Computed values

compound, symmetry, theory, remark, formation energy per atom [eV atom⁻¹]
Rh₃TiZr₂, P4/mmm, GGA-PBEsol, -, -0.75
Cu₄SrSb₂, R3̄m, DFT-LDA, -, -0.23
Y2Co4SiGeAs2, Amm2, PET-OMat-S (machine-learned potential), -, -0.73
Zn₂Pd, P4/mmm, DFT-LDA, doubtful: it includes the strain energy of another functional's geometry, -0.31
HgRb₂SiSe₄, I4̄2m, HSE06 hybrid DFT, -, -0.86
ordered Sn₀.₆Si₀.₃Ge₀.₁, R3m, HSE06 hybrid DFT, -, 0.12
In₂SbTe, P4/mmm, WC, -, -0.18
AlRh₂Mg, P4/mmm, MACE-MPA-0 (machine-learned potential), -, -0.85
Sr₆GeO₈, Fm3̄m, GGA-PBEsol, -, -2.61
MgAuCuGa, F-43m, r2SCAN meta-GGA, -, -0.25
ZrTaSi2, P21/m, PET-OMat-S (machine-learned potential), -, -0.68
ScYNa₂Se₂S₂, P2/m, MACE-MPA-0 (machine-learned potential), -, -1.72
CaPdAg4, F-43m, DFT-LDA, -, -0.19
GaSc₂YN₄, Pm, SevenNet-0 (machine-learned potential), -, -1.34
SrIr3B2, P6/mmm, GGA-PBEsol, -, -0.50
Tl₃ClBr₂, Immm, BEEF-vdW, -, -1.12